We ran r2SCAN+U on KBaCd2V3O11 (space group P21/c) and found that its mean free path at which the normalized cumulative κph reaches 0.5 at 300 K in r²SCAN+U BTE calculations is 6.6 nm and its r2SCAN+U BTE 4ph share of heat-carrying phonon scattering at T = 300 K is 22.1 %.